| crystal | symmetry | case | theory | remark | result |
|---|---|---|---|---|---|
| Li2TeIBr5 | Cm, monoclinic | uniaxially strained by +1% along [100] | PBEsol+D3(BJ) | - | average volume per atom 26.5 A^3/atom |
| CuMoNbTi | F-43m, cubic | -0.5% (001) biaxial strain | optB88-vdW | - | average volume per atom 15.7 A^3/atom |
| ScCaKF6 | P-6, hexagonal | - | DFT-LDA | doubtful: it includes the strain energy of another functional's geometry | formation energy from the elements -3.91 eV atom⁻¹ |
| SnZr2S2Se4 | P3m1, trigonal | uniaxially strained by +1.2% along [11-20] | r²SCAN+D3(BJ) | - | lattice parameter a 3.758 Å; unit-cell edge length c 18.20 Å; D_calc 5.046 g/cm3; mean nearest-neighbor separation 2.636 Å; shortest S nearest-neighbour distance 2.563 Å; maximum first-shell bond length around sulfur 2.614 Å |
| La3As2Sb | P-3m1, trigonal | - | vdW-DF3-opt2 | - | formation energy from the elements -1.47 eV atom⁻¹ |
| Sn2CaSe3 | P-3m1, trigonal | - | r²SCAN+SOC | - | orientationally averaged effective hole mass (harmonic average) 0.157 m0 |
| Ga2Ru | Fddd, orthorhombic | +1.5% (001) biaxial strain | DFT (r2SCAN) | - | average volume per atom 14.3 A^3/atom |
| BaKSb | F-43m, cubic | - | SCAN | - | effective mass of electrons 0.24 m0 |
| CdLi2GeS2Se2 | C2, monoclinic | - | PET-OMAD-S (machine-learned potential) | - | formation energy from the elements -0.80 eV atom⁻¹ |
| GaYCO | P63mc, hexagonal | - | DFT (PBEsol) | - | effective mass of electrons 0.62 m0 |
| GaNiY | P63/mmc, hexagonal | - | DFT-LDA | doubtful | density of states within about 0.2 eV of the Fermi energy 0.745 states/eV per atom |
| Nb5Si | Cmmm, orthorhombic | - | PET-OMat-S (machine-learned potential) | - | formation energy from the elements -0.19 eV atom⁻¹ |
| Zn2NiHf | F-43m, cubic | - | DFT (r2SCAN) | - | average volume per atom 14.4 A^3/atom |
| LaAgSi | I41md | +2.4% biaxial strain in the (001) plane, other dimensions held | DFT (r2SCAN) | - | density of states within about 0.2 eV of the Fermi energy 0.674 states/eV per atom; strain-induced change in total energy 14.22 meV per atom; direction-averaged in-plane stress σip (positive for tension) 3.734 GPa |
| Al5P2As3 | Imm2 | - | DFT (PBEsol) | doubtful | effective mass of electrons 0.33 m0 |
| AlB2N3 | Cm | at 5 GPa | hybrid DFT (HSE06) | - | calculated smallest direct gap 4.616 eV |